Simulation summary

* hydrogen transfer to the surface (Ti(CH$_{3}$)Cl$_{3}$* → Ti(CH$_{2}$)Cl$_{3}$* + H*) on Si-terminated C54-TiSi$_{2}$(111) with an initial Ti adatom density of 17.6 nm⁻², supercell area of 1.36 nm²: RPBE//rev-vdW-DF2 (remark: the program warned about an electronic state; the clean surface was searched harder than the layer; the clean surface's value is doubtful) transition-state energy relative to that on the clean surface, both referenced to the gas phase -4.53 eV
* the reaction Ti(CH3)Cl3* → TiCl3* + CH3* on Al-terminated γ-TiAl(110) precovered with 6.6 C2H5 per nm², 1.37 nm² cell: RPBE//rev-vdW-DF2 (remark: the barrier may be far too high, as the path may not begin at the reactant's lowest pose; the surface itself rearranges; the layer rearranges into a higher form than its reference, and a lower one may exist; may include a further rebuilding of the surface; it binds differently on the clean surface) transition-state energy relative to that on the clean surface, both referenced to the gas phase 5.73 eV
* the reaction CH3CH(CH3)OH* → CH3CH(CH3)O* + H* on Mo(110) precovered with 2.3 (EtCp) per nm², 1.75 nm² cell: r2SCAN+rVV10//rev-vdW-DF2 (remark: the same calculation in rev-vdW-DF2 missed its lab check on clean surfaces' barriers; the clean surface's cell may differ in width) transition-state energy relative to that on the clean surface, both referenced to the gas phase 0.43 eV
* RhCl(PF3)2(ads) → RhCl(PF3)(ads) + PF3(ads) on Al-covered Rh(111), initial Al coverage 11.4 atoms nm⁻², simulation cell of 1.57 nm² in the surface plane: optB88-vdW//rev-vdW-DF2 (remark: the same calculation in rev-vdW-DF2 missed its lab check on clean surfaces' barriers; the surface itself rearranges; counts from the reactant's rearranged layer; the top may be too high, as its layer is in a higher form than the reactant's; the search may have missed a lower arrangement of the layer; the clean surface's value is doubtful) transition-state energy relative to that on the clean surface, both referenced to the gas phase -0.23 eV
* the reaction Al(CH3)2Cl* → Al(CH3)2* + Cl* on Al-terminated Al3Ta(110) precovered with 8.6 C per nm², 1.4 nm² cell: optB88-vdW//rev-vdW-DF2 (remark: the same calculation in rev-vdW-DF2 missed its lab check on clean surfaces' barriers; the layer has a lower arrangement that the search missed; the surface itself rearranges; may include a further rebuilding of the surface; the clean surface was searched harder than the layer; the clean surface's value is doubtful; further bonds break past the saddle) transition-state energy relative to that on the clean surface, both referenced to the gas phase -1.63 eV
* the reaction Co(acac)3* → Co(CH3C(O)CHC(CH2)O)(acac)2* + H* on Si-terminated CoSi2(111) precovered with 16.1 Si per nm², 1.49 nm² cell, acac: acetylacetonate: optB88-vdW//rev-vdW-DF2 (remark: the same calculation in rev-vdW-DF2 missed its lab check on clean surfaces' barriers; it binds differently on the clean surface) transition-state energy relative to that on the clean surface, both referenced to the gas phase 0.13 eV
* MoF$_{6}$(ads) → MoF$_{5}$(ads) + F(ads) on MoSi$_{2}$(112) (tetragonal, Si termination, Cl precoverage 6.5 nm⁻²), supercell area of 1.24 nm²: r2SCAN+rVV10//rev-vdW-DF2 (remark: the same calculation in rev-vdW-DF2 missed its lab check on clean surfaces' barriers; the surface itself rearranges; the layer rearranges into a higher form than its reference, and a lower one may exist; may include a further rebuilding of the surface; it binds differently on the clean surface; the clean surface's value is doubtful) transition-state energy relative to that on the clean surface, both referenced to the gas phase 1.48 eV
* H transfer to the surface (SiH$_{2}$I$_{2}$* → SiHI$_{2}$* + H*) on the Si-terminated Mo$_{3}$Si(110) slab with a preadsorbed O layer of 17.0 atoms nm⁻², supercell area of 1.35 nm²: RPBE//rev-vdW-DF2 (remark: the layer has a lower arrangement that the search missed; the barrier may be too high, as the path starts above the reactants' lowest state; the saddle has no imaginary mode on a rigid slab; the surface itself rearranges; counts from the reactant's rearranged layer; the top may be too high, as its layer is in a higher form than the reactant's; the search may have missed a lower arrangement of the layer; may include a further rebuilding of the surface; the saddle is mainly another motion than the bond's breaking; it binds differently on the clean surface) transition-state energy relative to that on the clean surface, both referenced to the gas phase 1.95 eV
* the reaction Ni(tmeda)Cl2* + H* → Ni(tmeda)Cl* + HCl* on Ni/Si-terminated NiSi(111) precovered with 2.6 H per nm², 1.54 nm² cell, tmeda: tetramethylethylenediamine: r2SCAN+rVV10//rev-vdW-DF2 (remark: the same calculation in rev-vdW-DF2 missed its lab check on clean surfaces' barriers; it binds differently on the clean surface; the clean surface's cell may differ in width; the clean surface's value is doubtful) transition-state energy relative to that on the clean surface, both referenced to the gas phase 0.84 eV
* the reaction IrCl3* → IrCl2* + Cl* on Ir(111) precovered with 7.8 Si per nm², 1.03 nm² cell: r2SCAN+rVV10//rev-vdW-DF2 (remark: the same calculation in rev-vdW-DF2 missed its lab check on clean surfaces' barriers; the surface itself rearranges; the clean surface's value is doubtful) transition-state energy relative to that on the clean surface, both referenced to the gas phase -0.65 eV
* reaction Al(dmap)* → Al* + dmap* on Al-terminated θ-CuAl2(001) precovered with 2.7 dmap per nm², 1.83 nm² cell, dmap: 1-dimethylamino-2-propoxide: RPBE//rev-vdW-DF2 (remark: the layer rearranges into a higher form than its reference, and a lower one may exist; the search may have missed a lower arrangement of the layer; only an estimate, as no saddle converged; it binds differently on the clean surface; the clean surface's cell may differ in width; the clean surface's value is doubtful) transition-state energy relative to that on the clean surface, both referenced to the gas phase 2.47 eV
* reaction SiH$_{3}$CH$_{3}$* → SiH$_{2}$CH$_{3}$* + H* on Si-terminated NbSi$_{2}$(10$\bar{1}$2) precovered with 3.9 N(CH$_{3}$)$_{2}$ per nm², supercell area of 1.53 nm²: r2SCAN+rVV10//rev-vdW-DF2 (remark: the same calculation in rev-vdW-DF2 missed its lab check on clean surfaces' barriers; the layer rearranges into a higher form than its reference, and a lower one may exist; it binds differently on the clean surface) transition-state energy relative to that on the clean surface, both referenced to the gas phase 0.76 eV
* bond cleavage in HCOOH* to yield CHOH* and O* on Ru(10$\bar{1}$5) with an acetylacetonate adlayer of 1.8 ligands nm⁻², 1.69 nm² cell, acac: acetylacetonate: r2SCAN+rVV10//rev-vdW-DF2 (remark: the same calculation in rev-vdW-DF2 missed its lab check on clean surfaces' barriers; the barrier may be far too high, as the path may not begin at the reactant's lowest pose; the barrier may be too low, as DFT didn't follow the whole path; the clean surface was searched harder than the layer; the clean surface's value is doubtful; the clean surface's cell may differ in width) transition-state energy relative to that on the clean surface, both referenced to the gas phase -0.27 eV
* the reaction SiCl3* → SiCl2* + Cl* on Ru/Si-terminated CsCl-type RuSi(110) precovered with 14.4 Si per nm², 0.97 nm² cell: optB88-vdW//rev-vdW-DF2 (remark: the same calculation in rev-vdW-DF2 missed its lab check on clean surfaces' barriers; the clean surface's value is doubtful) transition-state energy relative to that on the clean surface, both referenced to the gas phase 0.46 eV
* reaction PtCl2(CO)2* → PtCl2(CO)* + CO* on Si-terminated PtSi(011) (axes b < a < c) precovered with 5.7 Cl per nm², supercell area of 1.58 nm²: RPBE//rev-vdW-DF2 (remark: the saddle has no imaginary mode on a rigid slab; the surface itself rearranges; the layer rearranges into a higher form than its reference, and a lower one may exist; it binds differently on the clean surface; the clean surface's value is doubtful) transition-state energy relative to that on the clean surface, both referenced to the gas phase 3.56 eV
* reaction of adsorbed IrCl(CO)$_{3}$ with adsorbed hydrogen to form adsorbed Ir(CO)$_{3}$ and adsorbed HCl on Al/Ir-terminated IrAl(110) carrying 7.8 preadsorbed H atoms per nm², supercell area of 1.02 nm²: RPBE//rev-vdW-DF2 (remark: the layer rearranges into a higher form than its reference, and a lower one may exist; the clean surface's value is doubtful) transition-state energy relative to that on the clean surface, both referenced to the gas phase 0.50 eV
* reaction Ru(C6H6)(chd)* → Ru(chd)* + C6H6* on Al-terminated RuAl(100) precovered with 16.1 H per nm², 1.61 nm² cell, chd: 1,3-cyclohexadiene: r2SCAN+rVV10//rev-vdW-DF2 (remark: the same calculation in rev-vdW-DF2 missed its lab check on clean surfaces' barriers; DFT didn't follow the whole path; it binds differently on the clean surface; the clean surface's value is doubtful) transition-state energy relative to that on the clean surface, both referenced to the gas phase -1.81 eV
* SiH$_{3}$N(CH$_{3}$)$_{2}$(ads) → N(CH$_{3}$)$_{2}$(ads) + SiH$_{3}$(ads) on Si-terminated WSi$_{2}$(112) (tetragonal phase) precovered with 12.9×10¹⁴ O atoms/cm², supercell area of 1.24 nm²: RPBE//rev-vdW-DF2 (remark: the surface itself rearranges; may include a further rebuilding of the surface; it binds differently on the clean surface) transition-state energy relative to that on the clean surface, both referenced to the gas phase 1.34 eV
* the reaction SiCl4* → SiCl3* + Cl* on Si-terminated NiSi2(111) precovered with 15.6 Ni per nm², 1.15 nm² cell: r2SCAN+rVV10//rev-vdW-DF2 (remark: the same calculation in rev-vdW-DF2 missed its lab check on clean surfaces' barriers; DFT didn't follow the whole path; it binds differently on the clean surface) transition-state energy relative to that on the clean surface, both referenced to the gas phase -0.97 eV
* reaction TiBr$_{4}$* → TiBr$_{3}$* + Br* on Al-terminated Al$_{3}$Ti(110) precovered with 7.1 CH$_{3}$ per nm², supercell area of 1.4 nm²: r2SCAN+rVV10//rev-vdW-DF2 (remark: the same calculation in rev-vdW-DF2 missed its lab check on clean surfaces' barriers; the layer has a lower arrangement that the search missed; the search may have missed a lower arrangement of the layer; the layer is metastable; getting through the layer probably has a higher barrier; it binds differently on the clean surface; the clean surface's value is doubtful) transition-state energy relative to that on the clean surface, both referenced to the gas phase 2.79 eV
* SiHCl$_{3}$(ads) → SiHCl$_{2}$(ads) + Cl(ads) over Cl-precovered (8.5 per nm²) Co/Si-terminated CoSi(100), supercell area of 1.17 nm²: optB88-vdW//rev-vdW-DF2 (remark: the same calculation in rev-vdW-DF2 missed its lab check on clean surfaces' barriers; the saddle has no imaginary mode on a rigid slab; the layer rearranges into a higher form than its reference, and a lower one may exist; it binds differently on the clean surface) transition-state energy relative to that on the clean surface, both referenced to the gas phase 3.63 eV
* the reaction CH3* → CH2* + H* on Si-terminated MnP-type RhSi(011) (axes b < a < c) precovered with 8.8 CH3 per nm², 1.58 nm² cell: RPBE//rev-vdW-DF2 (remark: the layer has a lower arrangement that the search missed; counts from the reactant's rearranged layer; the search may have missed a lower arrangement of the layer) transition-state energy relative to that on the clean surface, both referenced to the gas phase 1.08 eV